With PBEsol on HSE06 geometries, we obtain for the S_O–Cu_i pair in monoclinic hafnia (charge +2, spin 1/2, on the O site with 3 Hf at a mean 2.08 Å, about C1 symmetry, nucleus: O with 1 Cu at 1.95 Å and 3 Hf at 2.14 to 2.18 Å, 1.95 Å from the atom with the most spin) an isotropic ¹⁷O hyperfine coupling a of -24.2 MHz, an axial ¹⁷O hyperfine coupling b (A∥ = a + 2b) of -15.5 MHz, a quadrupole coupling eQVzz/h of ¹⁷O of -3.24 MHz and a net spin on the atom (in its Voronoi cell) of 0.093 electrons.

With HSE06, we obtain for Zn_Hf in hafnon (hafnium orthosilicate) (charge -1, spin 1/2, about Cs symmetry, nucleus: O with 1 Si at 1.61 Å and 2 Hf at 2.12 to 2.25 Å, 2.67 Å from the atom with the most spin, mean of 2 alike) (remark: this charge is never the stable one) an isotropic ¹⁷O hyperfine coupling a of -0.53 MHz, an axial ¹⁷O hyperfine coupling b (A∥ = a + 2b) of -4.14 MHz, a quadrupole coupling eQVzz/h of ¹⁷O of -2.52 MHz, a field-gradient asymmetry η of 0.86, a net spin on the atom (in its Voronoi cell) of 0.021 electrons and a net p spin on the atom (in its PAW sphere) of 0.019 electrons.

With HSE06, we obtain for the Al_Y–O_i pair in cubic yttria in Ia-3 (charge +1, spin 1/2, on the Y site with 6 O at a mean 2.28 Å, about C1 symmetry, nucleus: O with 1 O at 1.44 Å, 1 Al at 1.92 Å and 2 Y at 2.51 to 2.67 Å, part of the defect, 2.52 Å from the atom with the most spin) (remark: this charge is never the stable one) an isotropic ¹⁷O hyperfine coupling a of -23.8 MHz, an axial ¹⁷O hyperfine coupling b (A∥ = a + 2b) of -22.0 MHz, a quadrupole coupling eQVzz/h of ¹⁷O of -17.6 MHz, a field-gradient asymmetry η of 0.07, a net spin on the atom (in its Voronoi cell) of 0.115 electrons and a net s spin on the atom (in its PAW sphere) of 0.004 electrons.

Calculations on Os_Mg in periclase (magnesia) (charge +3, spin 3/2, about Oh symmetry, nucleus: O with 1 Os at 1.96 Å and 5 Mg at 2.17 to 2.33 Å, 1.96 Å from the atom with the most spin, mean of 6 alike) with PBEsol on HSE06 geometries yield an isotropic ¹⁷O hyperfine coupling a of -1.41 MHz, an axial ¹⁷O hyperfine coupling b (A∥ = a + 2b) of 4.22 MHz, a quadrupole coupling eQVzz/h of ¹⁷O of -3.56 MHz and a net spin on the atom (in its Voronoi cell) of 0.161 electrons.